DFT results

bare Rh(111), surface Rh atom (bonded to 9 Rh, and to Cl of the adsorbate; 0.2 Å above the adsorbate-free surface's top heavy atom; one of 3 alike) beside intact adsorbed InCl3, coverage 1.01 per nm² by r2SCAN ΔSCF on r2SCAN+rVV10 geometries (remark: its lab check passed, but had no case like this; at best metastable, as a reacted form is lower) => core-level Rh 3d5/2 binding energy (from the Fermi level, calibrated to one measured line) 306.99 eV, core-level Rh 3d5/2 binding-energy shift (relative to the substrate's own line) -0.23 eV, initial-state part of the Rh 3d5/2 shift (relative to the substrate's own line) -0.34 eV, final-state (screening) part of the Rh 3d5/2 shift (relative to the substrate's own line) 0.11 eV